Calculations on a surface Hf atom (bonded to 4 O, and to 2 Cl of the adsorbate; 0.5 Å below the adsorbate-free surface's top heavy atom) beside intact adsorbed Cl2 on HfO₂(001) (monoclinic, clean surface) (θ = 0.95 nm⁻²) with HSE06 ΔSCF on r2SCAN+rVV10 geometries (remark: its lab check passed, but had no case like this; the surface is metastable, as it has a lower form; partly dissociated, with a bond stretched by over 18%; at best metastable, as a reacted form is lower; a bond of the surface opens; less sure for a transition metal in a compound) yield an EB(Hf 4f7/2) − EB(substrate Hf 4f7/2) of 0.19 eV.